rhombohedral C2 Li1 O2 Zr3 (R-3m) was studied in r2SCAN, where its shear modulus G equals 95 GPa and its Young's modulus (Y) equals 237 GPa.